- 2H-CuGaO2: PBEsol ΔHf -1.41 eV per atom